With r²SCAN, we obtain for TaNbAl2 [P4/mmm] a Ta 5d electron count per atom (filled states) of 4.1, an occupied Ta 5d band center relative to the Fermi level of -2.41 eV, a Nb 4d electron count per atom (filled states) of 4.4, an occupied Nb 4d band center relative to the Fermi level of -2.48 eV, an Al 3p electron count per atom (filled states) of 2.2 and an occupied Al 3p band center relative to the Fermi level of -3.64 eV. Calculations on AgTe2S4 [C2/m, #12] with r²SCAN+rVV10 yield a single-crystal elastic constant C11 of 85.4 GPa, a single-crystal elastic constant C12 of 37.7 GPa, a single-crystal elastic constant C13 of 26.3 GPa, a single-crystal elastic constant C22 of 69.9 GPa, a single-crystal elastic constant C23 of 13.1 GPa and a single-crystal elastic constant C33 of 42.6 GPa. With r²SCAN+rVV10, we obtain for Tl4VSe4 [I-42m] an absolute value of the spin moment μ_S at the V site (SOC included) of 1.21 Bohr magnetons and a total spin magnetization with SOC of 1.00 μB per formula unit. With r²SCAN, we obtain for TaV6Mo5 [Cmmm] a closest V–Mo contact distance of 2.61 Å and a closest Ta–V contact distance of 2.69 Å. Calculations on barium zirconium iridium oxide (Ba2ZrIrO6) [Fm-3m, #225] with r²SCAN yield an ε″ (interband, 3 eV) of 1.6 and an ε″ (interband, 5 eV) of 2.3. Calculations on La3Ni2Zn2Si4 [Immm] with r²SCAN yield a Zn 3d electron count per atom (filled states) of 9.9, an occupied Zn 3d band center relative to the Fermi level of -7.65 eV, a Si 3p electron count per atom (filled states) of 3.2 and an occupied Si 3p band center relative to the Fermi level of -2.94 eV. With r²SCAN, we obtain for magnesium aluminum fluoride (MgAlF5) [P212121, #19] an electron effective mass m* of 0.54 m_0. Calculations on intermetallic Tm2Ni2In [Cmmm, #65] with r²SCAN yield a Re ε_r at 633 nm wavelength of -6.3 and an imaginary permittivity ε″ at 633 nm of 16. With r²SCAN+U+rVV10 shifted to the HSE06 gap, we obtain for TlYCrCl6 [C2] a long-wavelength refractive index of 1.76, an ε_∞ of 3.08, a refractive index at a wavelength of 589 nm of 1.79, a long-wavelength birefringence of 0.027, a birefringence value (Δn) at λ = 589 nm of 0.029 and an Abbe number of 35. With r²SCAN+rVV10, we obtain for Rb2PbRhCl8 [P-1] an electric field gradient V_zz at Rh of -9.48 ×10²¹ V/m² and an EFG asymmetry parameter η at the Rh site of 0.15. With r²SCAN shifted to the HSE06 gap, we obtain for Sc2S3 [P-1] a theoretical optical absorption onset relative to E_g of 0.66 eV, a direct absorption onset at α = 10 μm⁻¹ of 3.11 eV, a linear absorption coefficient (direct transitions, 589 nm) of 0.00 per μm and an ideal PCE at 0.5 μm absorber thickness (direct transitions only) of 4.4 %. Calculations on intermetallic W3Ga [Pm-3n, #223] with r²SCAN yield a Re ε_r at 633 nm wavelength of 7.6 and an imaginary permittivity ε″ at 633 nm of 32. With r²SCAN+rVV10, we obtain for C2H4K2N2O5 [P21/c] an enthalpy of formation of -0.92 eV atom⁻¹. With r²SCAN, we obtain for intermetallic BaPt2In2 [C2/c, #15] a Ba 5p electron count per atom (filled states) of 6.0, an occupied Ba 5p band center relative to the Fermi level of -13.77 eV, a Pt 5d electron count per atom (filled states) of 9.2, an occupied Pt 5d band center relative to the Fermi level of -3.14 eV, an In 5s electron count per atom (filled states) of 1.3 and an occupied In 5s band center relative to the Fermi level of -5.79 eV. With r²SCAN, we obtain for intermetallic La5Au4In [P4/mmm, #123] an In 5s electron count per atom (filled states) of 1.2, an occupied In 5s band center relative to the Fermi level of -5.29 eV, an In 5p electron count per atom (filled states) of 2.0 and an occupied In 5p band center relative to the Fermi level of -1.41 eV. Calculations on CaCoSi2O6 [C2/c, #15] with r²SCAN+U yield a Co 3d electron count per atom (filled states) of 7.2, a Co 3d-band center vs. VBM (occupied states) of -2.31 eV, a Si 3p electron count per atom (filled states) of 0.9, a Si 3p-band center vs. VBM (occupied states) of -5.64 eV, an O 2p electron count per atom (filled states) of 5.2 and an O 2p-band center vs. VBM (occupied states) of -3.88 eV.